{"compound": "TiIrCu", "space_group": "#63", "system": "at 2.5 GPa", "method": "r²SCAN", "D(E) averaged from about 0.2 eV below to about 0.2 eV above EF [states/eV per atom]": 0.328}
{"compound": "CaAuZn2Si", "space_group": "#107", "system": "-1.2% uniaxial strain along [100]", "method": "HISS", "D(E) averaged from about 0.2 eV below to about 0.2 eV above EF [states/eV per atom]": 0.258, "E_strain [meV/atom]": 0.954, "uniaxial normal stress (compression negative) [GPa]": -1.470}
{"compound": "TiV2Sn", "space_group": "#40", "method": "DFT-LDA", "D(E) averaged from about 0.2 eV below to about 0.2 eV above EF [states/eV per atom]": 1.802}
{"compound": "WV2C2", "space_group": "#166", "system": "on the lattice of TiV2C2", "method": "optB86b-vdW", "D(E) averaged from about 0.2 eV below to about 0.2 eV above EF [states/eV per atom]": 0.706}